With r2SCAN+D3(BJ)-ATM, we obtain for a neutral Vac_K center (site 2 of 2) in ordered K2CuAs0.5Sb0.5 (Amm2, orthorhombic) (32-atom cell, chemical potentials of the pure elements) (remark: doubtful: it includes the strain energy of another functional's geometry) a formation energy of 1.70 eV.

Calculations on a neutral Zn_Mg center in MgZn2O3 (P-3m1, trigonal) (48-atom cell, chemical potentials of the pure elements) with DFT-PBEsol yield a formation energy of 2.79 eV.

Calculations on a neutral Sn-on-Al antisite (4-fold site) in BaAl2Sn2 (P4/nmm) (30-atom cell, from the pure elements) with DFT-PBEsol yield a formation energy of -0.04 eV.

Calculations on a neutral Vac_Na center (16-fold site) in Na2AuSn3 (P6_3/mmc, hexagonal) (24-atom cell, chemical potentials of the pure elements) with r2SCAN+SOC (remark: doubtful: it includes the strain energy of another functional's geometry) yield a formation energy of 1.19 eV.

With DFT-PBEsol, we obtain for a neutral Cd_Cl center in CsScCdCl6 (P312, trigonal) (27-atom cell, chemical potentials of the pure elements) a formation energy of 4.27 eV.

With DFT (LDA), we obtain for a neutral Vac_Nb center in TiNbCo4Al2 (P-4m2, tetragonal) (32-atom cell, chemical potentials of the pure elements) (remark: doubtful: it includes the strain energy of another functional's geometry) a formation energy of 1.72 eV.

With hybrid DFT (HSE06), we obtain for a neutral Te vacancy in Ag3Te (Pm-3m) (32-atom cell, Ag-rich) (remark: doubtful: it includes the strain energy of another functional's geometry) a formation energy of 1.12 eV.

With DFT (r2SCAN), we obtain for a neutral Vac_Y center in a sheet of YInI6 (32-atom cell, chemical potentials of the pure elements) a formation energy of 8.74 eV.

With hybrid DFT (HSE06), we obtain for a neutral Va_V center (site 2 of 2) in V3GaN (Cmcm, orthorhombic) (30-atom cell, chemical potentials of the pure elements) (remark: doubtful: it includes the strain energy of another functional's geometry) a formation energy of 2.15 eV.

Calculations on a neutral Cd_i center in Cd4OF6 (P4_2/nmc, tetragonal) (44-atom cell, chemical potentials of the pure elements) with vdW-DF (remark: doubtful: it includes the strain energy of another functional's geometry) yield a formation energy of 2.57 eV.

Calculations on a neutral Vac_Mn center in ScMnPt2 (P4/mmm, tetragonal) (32-atom cell, chemical potentials of the pure elements) with DFT (r2SCAN) yield a formation energy of 1.30 eV.

With hybrid DFT (HSE06), we obtain for a neutral Ge_P center in IrGeP (Pmn2_1, orthorhombic) (24-atom cell, chemical potentials of the pure elements) (remark: doubtful: it includes the strain energy of another functional's geometry) a formation energy of 1.28 eV.

With r2SCAN+rVV10, we obtain for a neutral Fe-on-Al antisite in FeAlO4 (I41md) (36-atom cell, from the pure elements) (remark: not the ground state) a formation energy of 4.18 eV.

Calculations on a neutral Va_Au center in V6IrAu (Pm-3, cubic) (32-atom cell, chemical potentials of the pure elements) with DFT-PBEsol yield a formation energy of 3.63 eV.

With DFT-PBEsol, we obtain for a neutral Te-on-Sn antisite in AgCuSnTe3 (P21/m) (24-atom cell, from the pure elements) a formation energy of 0.52 eV.

With DFT (r2SCAN), we obtain for a neutral Vac_Ga center (10-fold site) in YGa3Al2 (P-3m1, trigonal) (36-atom cell, chemical potentials of the pure elements) (remark: doubtful) a formation energy of 1.53 eV.